Simulation summary

When CdAlSbTe [R3m] (temperature: 600, bands: hse06, doping: 19) is calculated with r2SCAN's bands fitted to HSE06's (with spin-orbit coupling), the band gap of the bands used, in HSE06 with spin-orbit coupling, negative for an overlap is 1.74 eV.
We ran r2SCAN's bands fitted to HSE06's (with spin-orbit coupling) on zinc-blende ZnS and found that its band gap of the bands used, in HSE06 with spin-orbit coupling, negative for an overlap is 3.40 eV.
We ran r2SCAN's bands fitted to HSE06's (with spin-orbit coupling) on Cu2InAlS4 [I-4] (temperature: 600, bands: hse06, doping: 19) and found that its band gap of the bands used, in HSE06 with spin-orbit coupling, negative for an overlap is 2.06 eV.
We ran r2SCAN's bands fitted to HSE06's (with spin-orbit coupling) on BeZnSi2P4 [I-4] (temperature: 600, bands: hse06, doping: 19) and found that its band gap of the bands used, in HSE06 with spin-orbit coupling, negative for an overlap is 1.95 eV.